{"formula": "Mg₄SnSe₄Te", "sg": "R3m", "xc": "PBEsol", "formation energy from the elements [eV atom⁻¹]": -1.0}
{"formula": "HfMoN₂", "sg": "P3̄m1", "xc": "PBEsol", "lowest q = 0 optical phonon frequency ν_opt (minus sign if imaginary) [cm^-1]": 156.8}